Simulation summary

Within DFT (r2SCAN), Ca2Mg3Au2Al (Cm) is found to have a density of states at the Fermi level of 0.49 per eV per atom.
Within DFT (r2SCAN), LaY2Ni (Cmcm) is found to have a density of states at the Fermi level of 0.95 per eV per atom.
Within r²SCAN+rVV10, K$_{3}$S$_{4}$Tl$_{2}$ (No. 15) is found to have a density of states at the Fermi level of 0.48 per eV per atom.
NbTa$_{3}$ (No. 225) was studied in DFT (r2SCAN), where its density of states at the Fermi level equals 1.27 per eV per atom.
URu2Zn20 (Fd-3m) was studied in DFT (r2SCAN), where its density of states at the Fermi level equals 0.30 per eV per atom.
Within DFT (r2SCAN), Ir$_{5}$PdW$_{2}$ (No. 38) is found to have a density of states at the Fermi level of 0.56 per eV per atom.
Au$_{3}$In$_{2}$Sn$_{2}$ (No. 12) was studied in DFT (r2SCAN), where its density of states at the Fermi level equals 0.39 per eV per atom.
Within r²SCAN+rVV10, NiAuBi4 (C2/c) is found to have a density of states at the Fermi level of 0.57 per eV per atom.